DFT results

| Formula | Space group | Method | Magnetic moment per atom [μB/atom] |
|---|---|---|---|
| tetragonal TiAu2 | I4/mmm, #139 | GGA-PBEsol | 0.1 |